Computed values

O-deficient, Ga-doped monoclinic Hf0.5Zr0.5O2 (P21/c), 6.25% of cation sites holding Ga and 1.56% of O sites empty for charge neutrality, clamped to the polar phase's (001) plane at -3% biaxial strain, in its own lowest orientation, one quasi-random Hf15Zr15Ga2O63 cell; PBEsol (remark: not checked against measurements); ⟨ε^S⟩, static relative permittivity: 18.4; strain-clamped static relative permittivity normal to the film, longest cell axis out of plane and unique twofold axis in plane: 16.0; direction-averaged optical permittivity: 5.12; lowest principal static dielectric constant at constant strain: 15.6; intermediate principal low-frequency dielectric constant at constant strain, ionic plus electronic: 19.1; largest principal static dielectric constant at fixed strain: 20.5
non-crystalline SiBCN with 8 atom % H (represented by Si28B24N54C8H10), reaction Si-N + H2 → Si-H + H-N of one molecule with one Si-N bond, at one 1.74 Å bond picked as typical, with the attacked Si bonded to 4 N, and the leaving N to 1 B and 2 Si at angles of 116° and 121° to the bond; PBE0-D3(BJ) on r2SCAN+rVV10 geometries (remark: the same calculation in r2SCAN+rVV10 missed its lab check on reaction energies; the glass is a bond-switching model; other bonds change too; this glass's gap and easiest reactions may be those of defects; the attacked bond doesn't fully break); energy of reaction from the separated gas molecule and glass, negative when energetically favored: 1.25 eV
HCl + Ge(OH)3(NH2) reaction yielding NH3 + GeCl(OH)3 in water, undissociated molecules at 1 mol/L in pure water, no explicit solvent; LC-ωPBE-D3(BJ)/SMD//B3LYP-D4 (remark: checked against only a few measurements); change in Gibbs energy on reaction at 25 °C: -45.0 kJ mol⁻¹
initially clean amorphous InGaZnO4 after adsorption of 7.7 HF/nm², removal of one surface atom as InF3(g), 1.16 nm² cell; HSE06//r2SCAN+rVV10 (remark: not checked against measurements; a rebuilt layer, which a real surface needn't reach; an upper bound; one patch of a glass that a learned potential made); removal energy at the easiest site found, with any ligands taken from the surface: 3.92 eV
H3PO4-mediated Si–N bond hydrolysis in Si(OH)3–NHBH2 (SiBN cluster model) in water, 3 further explicit waters, etchant at 1 mol/L, direct path with no adduct; PBE0-D3(BJ)/SMD//B3LYP-D4 (remark: this method missed its lab check); free energy of the pre-reaction complex with respect to the isolated reactants at 25 °C: 17.5 kJ mol⁻¹; free-energy barrier from the separated reactants for Si–O bond formation and Si–N bond cleavage at 25 °C: 96.9 kJ mol⁻¹; Gibbs free energy of the product complex relative to the separated reactants at 25 °C: -18.8 kJ mol⁻¹
SiH3_ads → SiH2_ads + H_ads on silicon-terminated CoSi2(111); RPBE//rev-vdW-DF2; forward barrier Ea,fwd, referenced to the adsorbed reactant: 0.31 eV
In-Ga-Zn oxide (amorphous, 1:1:4 metal atomic ratio), O atom (bonded to 4 Zn at 1.93 to 2.03 Å), defect-free, quenched sample 2; r2SCAN with semicore states (remark: such values missed their lab check; a learned potential made the glass); ¹⁷O NMR quadrupolar coupling parameter C_Q: 2.37 MHz
2H-stacked WSe2 (P63/mmc) in which niobium substitutes for 2% of the tungsten atoms (impurity density 3.2×10²⁰ cm⁻³), bulk layered crystal, periodic array of neutral dopants, at the undoped r2SCAN+rVV10 lattice, no spin-orbit coupling; LAK on r2SCAN+rVV10 geometries (remark: the same calculation in HSE06 missed its lab check); calculated band gap change of the undoped host at the same hole concentration in a jellium background: 0.001 eV
freestanding (100)-oriented Hf0.5Zr0.5O2 thin film 8 cation layers thick, cut from the ferroelectric orthorhombic Pca2_1 phase, polar axis c, Hf and Zr in alternate planes, bare; r2SCAN+rVV10 (remark: not checked against measurements); γ_surf (mean of both faces): 1.88 J m⁻²; energy difference E − Em (m: bulk monoclinic P21/c phase): 413.2 meV per cation; energy of the uncleaved crystal above the bulk monoclinic phase (space group P21/c): 38.7 meV per cation; E_vac(P+ face) − E_vac(P− face): -0.30 eV
Si22C22O33H66 supercell representing low-k OSG (SiCOH) with one terminal methyl per Si, reaction Si-CH3 + HF → Si-F + CH4 of one molecule with one Si-CH3 bond, at the bond with the lowest transition state found; r2SCAN+rVV10 (remark: barely checked against measurements; the glass is a bond-switching model; probably about 0.2 eV too low, to judge by coupled cluster on molecules); ΔE‡ relative to the molecule's lowest minimum beside the bond: 1.75 eV
Bi at the Cu(111)/TaN(0001) coincidence interface with Ta-terminated WC-type TaN, one solute atom per 0.66 nm², matched at 4:3 surface cells, rotated by 30°, TaN strained by -0.6% and -0.6%; RPBE (remark: the same calculation in r2SCAN missed its lab check; an idealized interface, with no sites tried inside the TaN; the conductor would break within itself first); effect of solute on work of separation, per solute atom, Rice-Wang (positive = cohesion-enhancing, negative = embrittling), Cu-side fracture surface carrying the solute: -1.97 eV
gas-phase dissociative ionization e⁻ + MgCp(SH) → Mg(SH) + Cp⁺ + 2 e⁻; B2GP-PLYP-D3(BJ)//ωB97X-D3(BJ) (remark: not checked against measurements); thermochemical onset at 0 K: 11.76 eV
zinc-blende InP [F-43m], Gd on In's site, neutral; r2SCAN + T-matrix and Boltzmann transport (remark: this method missed its lab check); threshold defect concentration (10% decrease in lattice thermal conductivity κ_lat, 300 K): 1.4e+18 cm⁻³; threshold defect concentration (50% decrease in lattice thermal conductivity κ_lat, 300 K): 3.5e+19 cm⁻³
PO/Mo(321) adsorption system; rev-vdW-DF2; net Bader charge of the adsorbate: -1.22 e; ΔΦ (after minus before adsorption) at one adsorbate per 1.11 nm²: 0.14 eV; top harmonic vibrational frequency of the adsorbed species: 524 1/cm
clean W(110), reaction [C5H7O2]* + Mo(MeCp)(CO)2(NO) → [C5H7O2]Mo(MeCp)(CO)(NO)* + CO (Mo(MeCp)(CO)2(NO) = dicarbonyl(methylcyclopentadienyl)(nitrosyl)molybdenum) at a full inhibitor layer of acetylacetone (enol) (bound by Hacac → C5H7O2* + ½ H2; 2.7 per nm²), 1.48 nm² cell; r2SCAN+rVV10 (remark: not checked against measurements); adsorbed-product state energy with respect to the isolated reactants: 0.94 eV
bimolecular gas-phase abstraction step H + SiHCl3 → SiHCl2 + HCl; ωB97X-D3(BJ); Si–Cl interatomic distance for the bond that reacts in the first reactant: 2.03 Å; Mayer bond order (MBO) of the reactive Si–Cl bond in the first reactant: 1.22; first reactant's Hirshfeld charge on silicon: 0.35 e
bare Ir(111), reaction Ru(tmm)(CO)3 → Ru(tmm)(CO)2* + CO* (Ru(tmm)(CO)3 = tricarbonyl(trimethylenemethane)ruthenium), 1.02 nm² cell; RPBE//r2SCAN+rVV10 (remark: r2SCAN+rVV10 missed its lab check on barriers; the adsorbed molecule has a nearly broken bond); Ea from the adsorbed state: 0.35 eV
polar orthorhombic (Pca21) Hf0.5Zr0.5O2 with La on 6.25% of the cation sites and F on 3.12% of the anion sites, stress-free, one quasi-random Hf15Zr15La2O62F2 cell, uniform polarization reversal with oxygen crossing the cation planes, through Pbcm; PBEsol (remark: not checked against measurements); ferroelectric switching energy barrier: 149.5 meV per formula unit; relative energy of the reversed state (initial state = 0, dopants not redistributed): 6.7 meV per formula unit; Ps = ΔP/2 along the c axis: 66.7 μC/cm2
bare Cu(111), (cyclopentadienyl)tris(dimethylamido)hafnium adsorbed on a full inhibitor layer of benzenethiol (bound by PhSH → C6H5S* + ½ H2; 5.4 per nm²), less one molecule per cell,, 1.48 nm² cell; r2SCAN+rVV10; shortest intermolecular H···H contact (molecule to inhibitor): 2.15 Å; height of the precursor Hf atom above the topmost heavy atom of the undisturbed layer: 3.9 Å; Bader charge of the adsorbate: 0.01 e
amorphous In-Ga-Zn oxide (In:Ga:Zn = 2:1:1), Zn atom (bonded to 4 O; 3.69 Å from the defect) at interstitial H (charge -1; as H on metal; nearest metals In at 1.7 Å, Zn at 2.3 Å, Ga at 3.0 Å, In at 3.4 Å and In at 3.4 Å); HSE06 on r2SCAN geometries (remark: such values missed their lab check; a learned potential made the glass; usually not the lowest form at this charge); ⁶⁷Zn quadrupole coupling C_Q (eQV_zz/h): -25.3 MHz
monoclinic HfO2 [P2_1/c], substitutional Cr impurity at the Hf site, net spin 2 μB at charge 0 and 3 μB at charge -1; DD-r2SCAN (remark: such values missed their lab check); reorganization energy in charge state 0, from the optimized geometry of charge state -1: 1.08 eV; Huang–Rhys factor for lattice relaxation after the charge-state change -1 → 0, evaluated in charge state 0: 22; effective phonon frequency ħΩ for charge state 0 in the 0/-1 configuration coordinate diagram: 42 meV; reorganization energy in charge state -1, from the optimized geometry of charge state 0: 1.29 eV; Huang–Rhys factor for lattice relaxation after the charge-state change 0 → -1, evaluated in charge state -1: 28; effective phonon frequency ħΩ for charge state -1 in the 0/-1 configuration coordinate diagram: 41 meV
SiF2 adsorbed on Ru(0001), with a full layer of H in fcc hollows, coverage 0.99 per nm², intact; r2SCAN+rVV10 (remark: a bond of the surface opens); deformation energy of the substrate: 1.00 eV; adsorbate deformation energy: 0.00 eV; adsorbate-slab interaction energy, excluding deformation energies: -3.38 eV; Ec^nl contribution to E_ads: -0.27 eV; ΔZPE_ads: 0.07 eV; top harmonic vibrational wavenumber of the adsorbate: 887 1/cm
initially unpassivated palladium (111) surface with hydrogen adsorbed to an areal density of 3.8 atoms/nm², reaction H(g) → H(surface), 0.79 nm² cell; RPBE//r2SCAN+rVV10 (remark: r2SCAN+rVV10 missed its lab check; its electronic state is in doubt; r2SCAN+rVV10's magnetism here may be an artefact); coverage-averaged reaction energy, 0 → this coverage: -2.65 eV
hydrolysis of the Ga–As bond in the GaAs cluster model Ga(OH)2(H2O)-AsH2 by H2O in aqueous solution, no further explicit waters, etchant at 1 mol/L, hydrolysis; DLPNO-CCSD(T)/CBS//B3LYP-D4 plus ωB97M-V/SMD solvation (remark: this method missed its lab check; the change with temperature is unreliable; the metal has fewer neighbors than in many solids, so may react far more easily than its film; the metal may hold too few waters; ωB97M-V's barriers on metals are below measured ones); per-bond log10 TST rate (rate in s⁻¹) in water alone at T = 80 °C: -3.9; per-bond log10 TST rate (rate in s⁻¹) in water alone at T = 160 °C: -1.8
α-cristobalite SiO2(101) with 4.9 Q³ silanols/nm², C atom (in C8H13HfO; bonded to H, 2 C and Hf; one of 4 alike) of the adsorbed product of the step O-H* + Hf(MeCp)2Me(OMe) → O-Hf(MeCp)Me(OMe)* + MeCpH, coverage 0.61 per nm²; HSE06 ΔSCF on r2SCAN+rVV10 geometries (remark: not checked against measurements; the product may have lower forms); core-level C 1s binding-energy shift (relative to C bonded to H, 2 C and Hf in gaseous Hf(MeCp)2Me(OMe), 1.42, 1.42 and 2.50 Å from its heavy neighbours): 0.33 eV
amorphous In-Ga-Zn oxide (In:Ga:Zn = 5:1:3), In atom (neighbours O at 2.08, 2.09, 2.15 and 2.32 Å; nearest metal Zn at 3.01 Å; 2.03 Å from the defect) with the most spin in its sphere at an O vacancy (charge +1; the missing O was bonded to 4 In; nearest metals In at 2.0 Å, In at 2.4 Å, In at 2.6 Å, In at 2.6 Å and Zn at 3.3 Å); r2SCAN (remark: not checked against measurements; a learned potential made the glass; it may ionize in a larger cell; this method's Ga and In couplings were 30 to 70% too small in two measured radicals; the isotropic part lacks core polarization); isotropic ¹¹⁵In HFCC: 3608 MHz; ¹¹⁵In HFCC (smallest-magnitude principal component): 3533 MHz; principal ¹¹⁵In hyperfine coupling constant of intermediate magnitude: 3534 MHz; A_max(¹¹⁵In) (hyperfine principal value of largest magnitude): 3756 MHz
a vacancy of O at the 180° domain wall on (100) in polar orthorhombic (Pca21) Hf0.5Zr0.5O2, with the tetragonal pattern reversed and the polar layers in register, cations ordered in planes that alternate along c, charge 0, defect at (0.25, 0.25, 0.25) of the non-polar parent's cell, 4-fold O site, one defect per 51 Å² of wall; HSE06 on r2SCAN+rVV10 geometries (remark: not checked against measurements); E_bind (defect–wall, positive when attractive): 0.102 eV; magnitude of the energy change of the defect from one domain to the other: 0.024 eV
gas-phase dissociative electron attachment e⁻ + Te(OMe)2 → Te(OMe) + OCH3⁻; B2GP-PLYP-D3(BJ)//ωB97X-D3(BJ) (remark: not checked against measurements); thermochemical onset at 0 K: 0.86 eV
a-In-Ga-Zn-O (In:Ga:Zn = 4:1:1) containing an O_i defect, Fermi level at the conduction band minimum, against ½O2; HSE06 (relaxed in HSE06) (remark: a learned potential made the glass; not checked against measurements, and a related check on crystals missed); σ(E_f) over sites, q = 0: 0.28 eV; σ(E_f) over sites, q = -1: 0.26 eV; σ(E_f) over sites, q = -2: 0.39 eV
a-Ga2O3, O atom (neighbours Ga at 1.78 Å (which has 4 O), Ga at 1.78 Å (4 O); 3.63 Å from the defect) at an O vacancy (charge 0; the missing O was bonded to 3 Ga; nearest metals Ga at 1.3 Å, Ga at 1.7 Å, Ga at 2.4 Å, Ga at 3.3 Å and Ga at 3.7 Å); r2SCAN ΔSCF (remark: not checked against measurements; a learned potential made the glass); EB(O 1s) − ⟨EB(O 1s, defect-free film)⟩: -0.90 eV
Si (Fd-3m) with N on 0.781% of the Si sites (3.9×10²⁰ cm⁻³), periodic array of neutral dopants, at the undoped r2SCAN lattice, site symmetry 3m, no spin-orbit coupling; LAK on r2SCAN geometries (remark: not checked against measurements; another form is close in energy, and other methods may prefer it); doping-induced shift of the lowest level of the split valence band edge (majority spin): -0.031 eV; majority-spin spectral weight of the lowest VBM sublevel: 63 %; doping-induced energy shift of the second-lowest VBM sublevel, majority spin: 0.064 eV; spectral weight of the second-lowest VBM-derived level (majority spin): 29 %
Ru5 cluster adsorbed on clean TiC(100), lowest form found, unreacted with the surface; PBEsol (remark: the same calculation in r2SCAN+rVV10 missed its lab check); −E_form per atom of the adsorbed cluster, relative to isolated adatoms (positive = stable): 1.04 eV; adatom detachment energy (one atom, final state an isolated adatom): 0.94 eV; energy per atom relative to the bulk metal: 1.46 eV; per-atom atomisation energy of the adsorbed cluster into gas-phase atoms, leaving the clean slab: 6.31 eV